First-principles data

crystal, symmetry, theory, result
CsPb(CO₃)₂, C2/c, r2SCAN, "ε″ (interband, 0.5 eV) 0.00; ε″ (interband, 0.75 eV) 1.1; ε″ (interband, 1 eV) 4.4; ε″ (interband, 1.25 eV) 1.3; ε″ (interband, 1.5 eV) 0.45; ε″ (interband, 2 eV) 0.88"
NbAg2Zn3, P4/mmm, r2SCAN, "ε″ (interband, 0.5 eV) 53; ε″ (interband, 0.75 eV) 47; ε″ (interband, 1 eV) 33; ε″ (interband, 1.25 eV) 25; ε″ (interband, 1.5 eV) 19; ε″ (interband, 2 eV) 16"
In₃Ga₄Ge₂, P-62m, r2SCAN, "ε″ (interband, 0.5 eV) 141; ε″ (interband, 0.75 eV) 90; ε″ (interband, 1 eV) 112; ε″ (interband, 1.25 eV) 78; ε″ (interband, 1.5 eV) 74; ε″ (interband, 2 eV) 38"
Sc₅RhZn₄, P4/mmm, r2SCAN, "ε″ (interband, 3 eV) 10; ε″ (interband, 5 eV) 9.2"
Co2Pd6Cu, P-6m2, r2SCAN, "ε″ (interband, 3 eV) 12; ε″ (interband, 5 eV) 5.2"
Ba₂PdCuSn₄, Amm2, r2SCAN, "ε″ (interband, 3 eV) 11; ε″ (interband, 5 eV) 6.0"
La2PtCuZn4, Amm2, r2SCAN, "ε″ (interband, 0.5 eV) 87; ε″ (interband, 0.75 eV) 47; ε″ (interband, 1 eV) 34; ε″ (interband, 1.25 eV) 26; ε″ (interband, 1.5 eV) 22; ε″ (interband, 2 eV) 24"
Ca₃Mg₉Zn₂, Immm, r2SCAN, "ε″ (interband, 0.5 eV) 108; ε″ (interband, 0.75 eV) 56; ε″ (interband, 1 eV) 40; ε″ (interband, 1.25 eV) 20; ε″ (interband, 1.5 eV) 15; ε″ (interband, 2 eV) 9.5"